Computed values

- [Sn(OH)4(H2O)2] (solvent: water), distorted octahedral singlet complex: B3LYP-D4/C-PCM with no outer waters shortest bond length from Sn to hydroxide 2.021 Å, longest bond length from Sn to hydroxide 2.033 Å, shortest bond length from Sn to water 2.294 Å, longest bond length from Sn to water 2.310 Å
- Co(C2H5)Cl* → Co(C2H4)Cl* + H* on Co(0001): RPBE//rev-vdW-DF2 (remark: this method puts whole depositions too far uphill) reaction energy (each species adsorbed separately) -0.07 eV
- amorphous TiO2 with 4.1 OH per nm², reaction O-H* + Ru(dmbd)(CO)3 → O-Ru(CO)3(dmbd·H)* (Ru(dmbd)(CO)3 = tricarbonyl(2,3-dimethylbutadiene)ruthenium), 1.46 nm² cell, gas at 10 Pa: transition-state theory on rev-vdW-DF2//r2SCAN+rVV10 (remark: this method missed its lab check on sticking probabilities; a lower path may exist; one patch of a glass that a learned potential made) Arrhenius activation energy of the reaction from the adsorbed state (250 °C) 0.65 eV, log10 of the rate constant of the reaction from the adsorbed state in s⁻¹ (250 °C) 6.3, log10 of the reverse rate constant in s⁻¹ (250 °C) 10.6, log10 of the forward rate per site in s⁻¹, ignoring the reverse reaction (250 °C) -1.0
- Si3N4 on polar-face Al0.25Ga0.75N, N atom (bonded to 2 Al at 1.89 to 1.92 Å and 2 Ga at 1.94 to 1.96 Å; 1.9 Å from the defect's centre; 1.3 Å into the Al0.25Ga0.75N from the interface at the metal face (0001) of Al0.25Ga0.75N) at an Al dangling bond (backed by three N) (charge 0; spin moment 1 μB; 0.7 Å into the Al0.25Ga0.75N from the interface at the metal face (0001) of Al0.25Ga0.75N) in a stack: r2SCAN ΔSCF on HSE06 geometries (remark: atoms' shifts narrowly missed their lab check; one small model of the interface; the mean of any spin-split line) core-level N 1s binding-energy shift (relative to the same atom without the defect) -0.03 eV
- triclinic HZO (HfZrO4) (P-1), Bi-on-Hf substitution (BiHf), ordered alloy, at the chemical-potential limit that minimizes the defect formation energy, μ_Bi = -1.56 eV and μ_Hf = -9.21 eV referenced to the elements: r2SCAN with HSE06 band edges (remark: not checked against measurements) formation energy with Fermi level at valence band top (charge +1) -0.41 eV, formation energy with Fermi level at valence band top (charge 0) 1.55 eV, formation energy with Fermi level at valence band top (charge -1) 3.47 eV, formation energy with Fermi level in mid gap 0.78 eV
- nickel (100) surface, bare before adsorption, with 12.5 × 10¹⁴ H atoms/cm² adsorbed, reaction H(g) → H(surface), simulation cell with a 0.96 nm² cross-section parallel to the surface: r2SCAN+rVV10 (remark: this method missed its lab check) mean reaction energy (from zero up to this coverage) -2.95 eV
- elementary step CH2CH* + * → CH2* + CH* on Si-terminated TaSi2(10-12): RPBE//rev-vdW-DF2 activation barrier from the adsorbed reactant 0.83 eV
- indium arsenide (InAs), Hf-on-In substitution (HfIn), defect charge +1, concentration 1e20 cm⁻³, carrier-phonon scattering not included: PBEsol (partly with r2SCAN force constants) + T-matrix and Boltzmann transport (remark: the same calculation in r2SCAN missed its lab check on dopants that give free carriers; the defect's scattering is probably a little low; the host's gap nearly or wholly closes in this functional) lattice thermal conductivity at 200 K 17.9 W/(m K), lattice thermal conductivity at 400 K 9.69 W/(m K), lattice thermal conductivity at 600 K 6.47 W/(m K)